According to r2SCAN, Ru2Al3 [I4/mmm, no. 139] (structure type Os2Al3, shear plane (001), shear direction [010], other σij = 0) (remark: not checked against measurements) has an engineering shear strain γm corresponding to the stress maximum of 22.9 %.
According to PBEsol, Si [P63/mmc, no. 194] (hexagonal-diamond structure, in shear on (0001) along [2-1-10], other stresses relaxed) (remark: not checked against measurements) has an engineering shear strain γm corresponding to the stress maximum of 23 %.
At the r2SCAN level, ZrC [Fm-3m, no. 225] (under (110)[1-10] shear, all other stress components relaxed) (remark: not checked against measurements; in r2SCAN an instability sets in before the peak) shows an engineering shear strain γm corresponding to the stress maximum of 28 %.
According to r2SCAN, Re [P63/mmc, no. 194] (under (0001)[1-100] shear, all other stress components relaxed) (remark: not checked against measurements; in r2SCAN the structure is unstable, or nearly so, even before it's strained; earlier instabilities weren't tested) has an engineering shear strain γm corresponding to the stress maximum of 8.4 %.
At the r2SCAN level, Ti5Si3 [P63/mcm, no. 193] (structure type Mn5Si3, shear plane (01-10), shear direction [2-1-10], other σij = 0) (remark: not checked against measurements; run without spin, though a magnetic state lies lower at the highest stress) shows an engineering shear strain γm corresponding to the stress maximum of 28 %.
At the rev-vdW-DF2 level, Sb2Te3 [R-3m, no. 166] (tetradymite structure, (0001)[1-100] shear, other stresses relaxed) (remark: not checked against measurements) shows an engineering shear strain γm corresponding to the stress maximum of 5.2 %.
According to RPBE, IrO2 [P42/mnm, no. 136] (rutile-type lattice, shear plane (010), shear direction [001], with relaxation of all other stresses) (remark: not checked against measurements; another distortion may set in much earlier) has an engineering shear strain γm corresponding to the stress maximum of 38.5 %.
At the RPBE level, CdTe [F-43m, no. 216] (under (111)[-1-12] shear, all other stress components relaxed) (remark: not checked against measurements; in r2SCAN an instability sets in before the peak) shows an engineering shear strain γm corresponding to the stress maximum of 33.1 %.
According to r2SCAN, TiAl [P4/mmm] (L10 structure, in shear on (111) along [1-10], other stresses relaxed) (remark: not checked against measurements; run without spin, though a magnetic state lies lower at the highest stress) has an engineering shear strain γm corresponding to the stress maximum of 21 %.
According to PBEsol, TiAl3 [I4/mmm, no. 139] (D0₂₂, shear (010)/[100], all other stress components relaxed) (remark: not checked against measurements) has an engineering shear strain γm corresponding to the stress maximum of 24.5 %.
At the PBEsol level, PtAl2 [Fm-3m, no. 225] (fluorite structure, (111)[11-2] shear, other stress components relaxed) (remark: not checked against measurements; in r2SCAN an instability sets in before the peak) shows an engineering shear strain γm corresponding to the stress maximum of 29.3 %.
At the optB88-vdW level, WS2 [P63/mmc, no. 194] (2H, (0001)[1-100] shear, all other stress components relaxed) (remark: not checked against measurements; the crystal gives way abruptly) shows an engineering shear strain γm corresponding to the stress maximum of 5.2 %.